monoclinic SrF₄ (C2/m)
functional: r2SCAN meta-GGA
shortest F–F distance: 1.53 Å
minimum strontium–fluorine bond distance d_min: 2.46 Å